Al0.67Sc0.33N in the flat-layer P6_3/mmc-type hexagonal structure (planarity imposed), 25% of cation sites occupied by Ga (σ = 0, single SQS configuration, Al20Sc16Ga12N48) was studied in r2SCAN+rVV10 (remark: not checked against measurements), where its relative energy with respect to the wurtzite phase equals 136.2 meV per formula unit.
Within r2SCAN+rVV10, AlN in the flat-layer P6_3/mmc-type hexagonal structure (planarity imposed), 33.3% of cation sites occupied by Sc (σ = 0, single SQS configuration, Al32Sc16N48) (remark: not checked against measurements) is found to have a relative energy with respect to the wurtzite phase of 75.6 meV per formula unit.
zinc blende GaN doped with Ti on 12.5% of cation sites, charge-compensated by cation vacancies on 4.17% of cation sites (σ = 0, single SQS configuration, Ga40Ti6N48) was studied in r2SCAN meta-GGA (remark: not checked against measurements), where its relative energy with respect to the wurtzite phase equals 37.7 meV per formula unit.
the zinc blende phase of GaN with 4.17% of the cations and 4.17% of the N atoms removed to form compensating vacancies (Ga46N46 supercell, cell shape and volume relaxed to zero stress) was studied in DFT (PBEsol) (remark: not checked against measurements), where its relative energy with respect to the wurtzite phase equals 25.0 meV per formula unit.
Within DFT-LDA, Sc-substituted AlN in the zinc blende structure, with a Sc cation site fraction of 25% (σ = 0, single SQS configuration, Al36Sc12N48) (remark: not checked against measurements) is found to have a relative energy with respect to the wurtzite phase of 96.5 meV per formula unit.
Within DFT (PBEsol), Mg+Nb co-substituted rocksalt GaN (cation-site fractions: 4.17% Mg, 2.08% Nb) (σ = 0, single SQS configuration, Ga45Mg2NbN48) (remark: the same calculation in r2SCAN+rVV10 missed its lab check) is found to have a relative energy with respect to the wurtzite phase of 761.7 meV per formula unit.
rock salt Al0.83Sc0.17N with Gd on 16.7% of the cation sites (stress-free, one quasi-random Al32Sc8Gd8N48 cell) was studied in DFT (PBEsol) (remark: the same calculation in r2SCAN+rVV10 missed its lab check), where its relative energy with respect to the wurtzite phase equals 173.3 meV per formula unit.
zinc blende AlN with Mg on 25% of the cation sites and Zr on 25% of the cation sites (stress-free, one quasi-random Al24Mg12Zr12N48 cell) was studied in r2SCAN meta-GGA (remark: not checked against measurements), where its relative energy with respect to the wurtzite phase equals 99.6 meV per formula unit.
Within DFT (PBEsol), rock salt AlN with Mg on 12.5% of the cation sites and Sn on 12.5% of the cation sites (stress-free, one quasi-random Al36Mg6Sn6N48 cell) (remark: the same calculation in r2SCAN+rVV10 missed its lab check) is found to have a relative energy with respect to the wurtzite phase of 217.7 meV per formula unit.
layered hexagonal (held flat) Al0.83Sc0.17N with Y on 12.5% of the cation sites (stress-free, one quasi-random Al34Sc8Y6N48 cell) was studied in r2SCAN meta-GGA (remark: not checked against measurements), where its relative energy with respect to the wurtzite phase equals 152.1 meV per formula unit.
Within DFT-LDA, layered hexagonal AlN with Hf donors on 6.25% of the cation sublattice and compensating metal-site vacancies on 2.08% of it, flat layers imposed (σ = 0, single SQS configuration, Al44Hf3N48) (remark: not checked against measurements) is found to have a relative energy with respect to the wurtzite phase of 139.3 meV per formula unit.
layered hexagonal (held flat) AlN with B on 16.7% of the cation sites, with the dopants filling whole columns along c (stress-free, Al40B8N48 cell) was studied in DFT (PBEsol) (remark: not checked against measurements), where its relative energy with respect to the wurtzite phase equals 357.8 meV per formula unit.
Gd-substituted Al0.83Sc0.17N in the zinc blende structure, with a Gd cation site fraction of 4.17% (σ = 0, single SQS configuration, Al38Sc8Gd2N48) was studied in DFT (PBEsol) (remark: not checked against measurements), where its relative energy with respect to the wurtzite phase equals 76.0 meV per formula unit.
Within DFT-LDA, Al0.83Sc0.17N in the flat-layer P6_3/mmc-type hexagonal structure (planarity imposed), 8.33% of cation sites occupied by Gd (σ = 0, single SQS configuration, Al36Sc8Gd4N48) (remark: not checked against measurements) is found to have a relative energy with respect to the wurtzite phase of 124.5 meV per formula unit.
GaN in the flat-layer P6_3/mmc-type hexagonal structure (planarity imposed), 25% of cation sites occupied by Gd (σ = 0, single SQS configuration, Ga36Gd12N48) was studied in r2SCAN meta-GGA (remark: not checked against measurements), where its relative energy with respect to the wurtzite phase equals 340.5 meV per formula unit.
Sc-substituted GaN in the zinc blende structure, with a Sc cation site fraction of 16.7% (σ = 0, single SQS configuration, Ga40Sc8N48) was studied in DFT (PBEsol) (remark: not checked against measurements), where its relative energy with respect to the wurtzite phase equals 39.6 meV per formula unit.